DFT results

Task: estimate the r2SCAN result for Cl replacing Ru at the coincidence interface of RuAl(110) with O-terminated α-quartz SiO2(0001) (substituting on the most compressed Ru site, one solute atom per 1.26 nm², matched at 10:6 surface cells, rotated by 0°, SiO2 strained by 1.1% and -1%) (remark: not checked against measurements; an idealized interface, with no sites tried inside the SiO2; the partner has distorted; the host has moments that may be an artifact; the interface was relaxed in a higher electronic state).
Answer: E_seg vs. substitutional solute in bulk RuAl (E_seg < 0: segregation favored) -1.32 eV

Task: estimate the RPBE result for Mg substituting for Al at the Σ3 (111)[1-10] symmetric tilt grain boundary in RuAl with the CsCl structure (one solute atom per 0.62 nm²) (remark: not checked against measurements).
Answer: E_seg,min (from a substitutional site in bulk RuAl, negative if bound) -0.96 eV